Computed values

Fe4Pd3Ni (C2/m), (010) surface, 5.4 Å film by HSE06 (remark: doubtful: it includes the strain energy of another functional's geometry) -> surface formation energy 1.69 J/m²
elpasolite Rb2NaCuF6, zinc incorporated on the copper sublattice, substituted fraction x = 1/4 by r²SCAN -> cell parameter a 8.363 Å, mean dopant–neighbour distance over the 6 closest atoms 1.949 Å, relative variation of the volume per atom 0.637 %